Calculated properties

PET-OMat-S (machine-learned potential) run on YAlN2 in P4/mmm, #123 finished: energy of mixing from YN and AlN in the Fm-3m structure = 460.7 meV/atom
RPA@r2SCAN run on YAl3N4 in Pm-3m, #221 (remark: doubtful: the cell and its end members may not have kept one structure) finished: energy of mixing from YN and AlN in the Fm-3m structure = 465.5 meV/atom